First-principles data

r2SCAN run on digallium trisulfide (Ga2S3) (C2/m) finished: high-frequency dielectric constant ε_∞ = 7.34; vs measured: Ga2S3 (γ, F-43m): electronic permittivity = 5.8 (298 K, infrared reflectivity)
r2SCAN run on titanium(IV) oxide (TiO2) (Cmmm) finished: high-frequency dielectric constant ε_∞ = 5.54, wavenumber of the softest optical phonon = -17 cm^-1, max. Gamma-point phonon frequency (incl. LO/TO splitting) = 896 cm^-1, highest principal index of refraction = 2.62, max. principal BEC of Ti = 8.02 e; vs measured: TiO2 (rutile, P42/mnm): electronic permittivity = 7.3 (square of refractive index)
r2SCAN run on NaNbO2 (P6_3/mmc) finished: high-frequency dielectric constant ε_∞ = 7.78, lowest optical phonon frequency at Γ = 79 cm^-1, max. Gamma-point phonon frequency (incl. LO/TO splitting) = 704 cm^-1
r2SCAN run on cubic carnegieite AlNaO4Si finished: high-frequency dielectric constant ε_∞ = 2.23
r2SCAN run on KMoNbO6 (P1) finished: high-frequency dielectric constant ε_∞ = 4.33, wavenumber of the softest optical phonon = 42 cm^-1, max. Gamma-point phonon frequency (incl. LO/TO splitting) = 959 cm^-1, max. principal BEC of Nb = 11.26 e, highest principal index of refraction = 2.13
r2SCAN run on SbAsTe2I2 (P3m1) finished: high-frequency dielectric constant ε_∞ = 14.57
r2SCAN run on K3SbSe4 (I-43m) finished: high-frequency dielectric constant ε_∞ = 4.51
r2SCAN run on Na3VO4 (R3c) finished: high-frequency dielectric constant ε_∞ = 2.82, wavenumber of the softest optical phonon = 41 cm^-1, max. Gamma-point phonon frequency (incl. LO/TO splitting) = 901 cm^-1, Pekar factor 1/ε_∞ − 1/ε_0 = 0.226
r2SCAN run on BiMg2O2(PO4) (Pnma) finished: high-frequency dielectric constant ε_∞ = 3.32, lowest optical phonon frequency at Γ = 43 cm^-1, max. Gamma-point phonon frequency (incl. LO/TO splitting) = 1148 cm^-1, frequency of the softest polar mode = 77 cm^-1, zero-frequency birefringence = 1.27
r2SCAN run on LiTl2YCl6 (Fm-3m) finished: high-frequency dielectric constant ε_∞ = 3.51
r2SCAN run on Na3Nb5O15Rb2 (R3c) finished: high-frequency dielectric constant ε_∞ = 4.90
r2SCAN run on barium yttrium oxide (BaY2O4) (Pnma) finished: high-frequency dielectric constant ε_∞ = 4.01, lowest optical phonon frequency at Γ = 56 cm^-1, max. Gamma-point phonon frequency (incl. LO/TO splitting) = 583 cm^-1, mean polar phonon frequency = 206 cm^-1
r2SCAN run on cubic sodium magnesium trifluoride finished: high-frequency dielectric constant ε_∞ = 1.87, wavenumber of the softest optical phonon = -47 cm^-1, max. Gamma-point phonon frequency (incl. LO/TO splitting) = 647 cm^-1
r2SCAN run on O2ScTl (R-3m) finished: high-frequency dielectric constant ε_∞ = 7.92, lowest optical phonon frequency at Γ = 21 cm^-1, max. Gamma-point phonon frequency (incl. LO/TO splitting) = 578 cm^-1
r2SCAN run on KNaSe (P4/nmm) finished: high-frequency dielectric constant ε_∞ = 3.54
r2SCAN run on Cd(HCO2)2 (Imm2) finished: high-frequency dielectric constant ε_∞ = 2.55, lowest optical phonon frequency at Γ = -113 cm^-1, max. Gamma-point phonon frequency (incl. LO/TO splitting) = 3003 cm^-1